Calculations on the (001) facet of Ti2Co (I4/mmm, tetragonal) with r²SCAN yield a workfunction of 3.82 eV. With r²SCAN, we obtain for the (113) facet of TiCoGa5 (P4/mmm, tetragonal) (ISPIN = 1) a workfunction of 4.40 eV. With r2SCAN+rVV10, we obtain for the (10-10) facet of PdBi (P6_3/mmc, hexagonal) a workfunction of 4.29 eV. With PBEsol, we obtain for the (0001) facet of Cu3Zr8N12 (R-3m, rhombohedral) a workfunction of 5.39 eV. Calculations on the (201) facet of Ni3CuZn4 (P4/mmm, tetragonal) (ISPIN = 1) with r²SCAN yield a workfunction of 4.84 eV. With r²SCAN, we obtain for the (001) facet of Cu3Hg2Al2 (I4/mmm, tetragonal) a workfunction of 4.50 eV. With r²SCAN, we obtain for the (111) surface of TiFeCo2 (P4/mmm) a workfunction of 4.15 eV. Calculations on the (105) facet of ThRh2Ge2 (I4/mmm, tetragonal) with r²SCAN yield a workfunction of 3.77 eV. With r2SCAN+rVV10, we obtain for the (010) facet of Rb5SnO3 (C2/m, monoclinic) a workfunction of 2.04 eV. Calculations on the (012) surface of CeNi3 (Pmma) (no spin) with r2SCAN+rVV10 yield a workfunction of 3.77 eV. Calculations on the (112) facet of Rh2HfGa (I4/mmm, tetragonal) with r²SCAN yield a workfunction of 4.38 eV. With optB88-vdW, we obtain for the (001) facet of Ta5S2 (I4/mmm, tetragonal) a workfunction of 4.23 eV. Calculations on the (130) facet of Y2AcSe4 (Cmcm, orthorhombic) with r²SCAN yield a workfunction of 2.54 eV. Calculations on the (101) facet of LaSn (Cmcm, orthorhombic) with r²SCAN yield a workfunction of 3.43 eV. Calculations on the (105) surface of BaIr2As2 (I4/mmm) with r2SCAN+rVV10 yield a workfunction of 3.12 eV. Calculations on the (100) surface of Ta3Ir4Al2Sb3 (Fmm2) with r2SCAN+rVV10 yield a workfunction of 4.62 eV.